Simulation summary

compound & case & method & remark & ionisation energy (from the bulk band edge, mean of both faces) [eV] \\
\hline
freestanding Hf0.5Zr0.5O2 membrane with (100) faces and 6 cation layers, derived from the centrosymmetric Pbcn polymorph & indexed with a = 4.9 Å, b = 5.7 Å, c = 5.2 Å, Hf and Zr on alternating planes, each surface with 1 NH in place of O per 30 Å² & one-shot HSE06 on r²SCAN+rVV10 orbitals and geometries & this method missed its lab check; it may have no barrier to the lower form; sensitive to the arrangement of H; only metastable; the k-mesh can miss a band edge & 7.55 \\